Computed values

Q: What does r2SCAN meta-GGA give for vacancy-trapped phosphorus in platinum [Fm-3m] (P coordinated by 8 Pt) (remark: run without spin, though r2SCAN would give the crystal moments)?
A: The shortest P-Pt distance is 2.38 Å and the distance of P from the nearest ideal Pt site (a vacated one) is 0.65 Å.